At the DFT-PBEsol level, CoAgSn2 (Pmn2_1) (at the lattice parameters of CoAgGe2) shows a DOS within ~0.2 eV of E_F of 0.329 states/eV per atom.